Simulation summary

r²SCAN gives C on Al's site next to interstitial H in alpha-Al2O3 [R-3c] (charge 0) a mean Bader charge on 3 O atoms at 1.7 Å from the defect centre of -1.41 e, a mean Bader charge on 3 O atoms at 2.2 Å from the defect centre of -1.64 e, a Q_Al (Bader, single atom at r = 2.7 Å from the defect centre) of 2.52 e, a mean Bader charge on 3 Al atoms at 2.8 Å from the defect centre of 2.51 e, a Q_Al (Bader, single atom at r = 3.2 Å from the defect centre) of 2.51 e and a mean Bader charge on 3 O atoms at 3.4 Å from the defect centre of -1.67 e. r²SCAN on r²SCAN+rVV10 geometries predicts that an O atom (bonded to Mo, and to Ga of the surface) of intact adsorbed MoO2Cl2 on bare amorphous InGaZnO₄ substrate (coverage 0.86 per nm²) (remark: one small patch, and a learned potential made the glass; partly dissociated, with a bond stretched by over 18%; at best metastable, as a reacted form is lower; less sure, as electrons probably drifted into a level that the hole pulls down) has an atoms-in-molecules (AIM) charge on O with the core vacancy present and its charge counted of -0.59 e and a screening electrons gained by the adsorbate with the core hole (Bader count, which overstates charge transfer) of 0.35.